Calculations on the recoil ejection of Al from the surface of bare α-Al2O3(0001) (kick along the outward normal to the Al atom, which has 6 Al-O bonds to the surface and lies 1.01 Å below the highest atom, 1.37 nm² cell at 0 K, one trajectory after a recoil of 25.2 eV) with r²SCAN molecular dynamics yield a kinetic energy of the Al along the normal (at 34.21 fs) of 7.99 eV, a kinetic energy of the Al along the normal (at 40.36 fs) of 6.77 eV, a kinetic energy of the Al along the normal (at 48.51 fs) of 5.33 eV, a kinetic energy of the Al along the normal (at 56.12 fs) of 4.30 eV, a kinetic energy of the Al along the normal (at 66.42 fs) of 3.30 eV and a kinetic energy of the Al along the normal (at 78.17 fs) of 2.55 eV.